Calculated properties

| formula | space group | functional | result | expt. |
|---|---|---|---|---|
| Mg6ZrO8 | No. 225 | r2SCAN | density ρ 3.864 g/cm^3; average nearest-neighbor distance 2.104 Å; lattice constant a 8.561 Å; mean first-shell distance ⟨R⟩ for the O site 2.130 Å | - |
| CaLiSb | No. 139 | r2SCAN | density ρ 3.541 g/cm^3; average nearest-neighbor distance 3.069 Å; lattice constant a 4.418 Å; cell length c 16.21 Å; ⟨d_NN⟩ (Sb site, 9-fold coordination) 3.126 Å | - |
| Zn3HgSe2STe | Pm | r2SCAN | density ρ 5.960 g/cm^3; average nearest-neighbor distance 2.452 Å; lattice constant a 6.815 Å; cell length b 4.115 Å; cell length c 7.099 Å; lattice angle β of the conventional cell 90.39 ° | - |
| SrHfO3 | R-3 | r2SCAN | density ρ 7.051 g/cm^3; average nearest-neighbor distance 2.131 Å; lattice constant a 5.648 Å; cell length c 16.07 Å; ⟨d_NN⟩ (Sr site, 6-fold coordination) 2.533 Å | SrHfO3 (perovskite): density 7.74 g/cm³ (from unit-cell volume) |
| Na5H4Cl | Immm | r2SCAN | density ρ 1.596 g/cm^3; average nearest-neighbor distance 2.416 Å; lattice constant a 3.514 Å; cell length b 5.164 Å; cell length c 17.72 Å; ⟨d_NN⟩ (Na site, 6-fold coordination) 2.527 Å | - |
| Mg3Hg2Se3Te2 | No. 8 | PBEsol | density ρ 5.422 g/cm^3; average nearest-neighbor distance 2.631 Å; lattice constant a 22.68 Å; cell length b 4.397 Å; cell length c 6.162 Å; lattice angle β of the conventional cell 105.6 ° | - |
| RuCuGa2 | No. 123 | PBEsol | density ρ 9.557 g/cm^3; average nearest-neighbor distance 2.580 Å; lattice constant a 4.173 Å; cell length c 3.034 Å; ⟨d_NN⟩ (Cu site, 8-fold coordination) 2.580 Å | - |
| CsGeO6I | No. 149 | r2SCAN | density ρ 4.697 g/cm^3; average nearest-neighbor distance 2.024 Å; lattice constant a 5.041 Å; cell length c 6.883 Å; ⟨d_NN⟩ (Cs site, 6-fold coordination) 3.058 Å | - |
| IrW3O8 | No. 71 | r2SCAN | density ρ 10.85 g/cm^3; average nearest-neighbor distance 1.976 Å; lattice constant a 5.610 Å; cell length b 6.869 Å; cell length c 6.923 Å; average distance between Ir and its 6 nearest neighbours 2.040 Å | - |
| KAs | No. 63 | r2SCAN | density ρ 2.979 g/cm^3; average nearest-neighbor distance 2.978 Å; lattice constant a 5.120 Å; cell length b 11.63 Å; cell length c 4.271 Å; ⟨d_NN⟩ (K site, 15-fold coordination) 3.827 Å | - |
| In4Al3N2Sb5 | No. 160 | r2SCAN | density ρ 5.238 g/cm^3; average nearest-neighbor distance 2.459 Å; lattice constant a 4.190 Å; cell length c 73.64 Å; ⟨d_NN⟩ (N site, 4-fold coordination) 2.343 Å | - |
| Bi3SbSe6 | No. 160 | r2SCAN+D3(BJ) | density ρ 7.120 g/cm^3; average nearest-neighbor distance 2.876 Å; lattice constant a 4.111 Å; cell length c 58.43 Å; ⟨d_NN⟩ (Sb site, 6-fold coordination) 2.906 Å | - |
| CsKGaCl5 | No. 44 | r2SCAN | density ρ 2.688 g/cm^3; average nearest-neighbor distance 2.583 Å; lattice constant a 7.347 Å; cell length b 7.451 Å; cell length c 9.456 Å; average distance between Cs and its 10 nearest neighbours 3.581 Å | - |
| Ag2MgGeSe2Te2 | No. 5 | r2SCAN | density ρ 5.232 g/cm^3; average nearest-neighbor distance 2.540 Å; lattice constant a 13.79 Å; cell length b 6.093 Å; cell length c 6.065 Å; lattice angle β of the conventional cell 115.3 ° | - |
| Cd3Zn2SeSTe3 | No. 8 | HSE06 | density ρ 5.473 g/cm^3; average nearest-neighbor distance 2.592 Å; lattice constant a 14.42 Å; cell length b 4.339 Å; cell length c 10.76 Å; lattice angle β of the conventional cell 119.8 ° | - |
| Ga7Sn3 | C2/m | PBEsol | density ρ 6.774 g/cm^3; average nearest-neighbor distance 2.918 Å; lattice constant a 16.03 Å; cell length b 4.483 Å; cell length c 6.209 Å; lattice angle β of the conventional cell 112.0 ° | - |